Calculated properties

formula, symmetry, method, result
TiRu2MoN4, P-3m1, SevenNet-0 (machine-learned potential), bulk modulus B0 372 GPa
hafnium titanium molybdenum sulfide (HfTiMoS6), "R3, #146", r2SCAN+rVV10, V/N 20 Å3/atom